Calculated properties

| Formula | Symmetry | Functional | Energy of mixing from Mg3ZnSe4 and Mg3ZnS4 in the Cm structure [meV/atom] |
|---|---|---|---|
| Mg3ZnSe3S | Cm | GGA-PBE | 7.522 |